Calculated properties

We ran HSE06-D3(BJ)//r²SCAN+rVV10 on the reaction HfH3* + F* → Hf vacancy + HfH3F(g) at a top Hf atom (originally bonded to 6 F) on HfF4 (-111) surface (A = 1.78 nm² per surface cell) (remark: not checked against measurements) and found that its ΔE_des of the etch product is 3.57 eV.